Computed values

compound  symmetry  method  remark  result
YCo9Si4  I4/mcm  r2SCAN  -  spin polarization of the current (negative for minority spin) 99 %; lowest intraband plasma frequency over all polarization directions 2.28 eV; maximum plasma frequency over all directions 2.71 eV; ρλ product 28.3 10⁻¹⁶ Ω m²; resistivity times electron mean free path along the axis where the product is smallest 23.3 10⁻¹⁶ Ω m²; ρλ figure of merit along the least favorable axis 31.7 10⁻¹⁶ Ω m²
Dy3 N1 Se3  Pnma  HSE06  4f levels left out  calculated bandgap energy 1.90 eV
Bi1 Ni4 O8  R-3m  r2SCAN  -  mean atomic volume 12.2 Å³ per atom
Ir3 Rh2  I4/mmm  r2SCAN  -  mass density 18.55 g/cm3; energy above the convex hull of competing phases 11 meV per atom; cohesive energy 6.47 eV atom⁻¹; density of states at the Fermi level 1.09 per eV per atom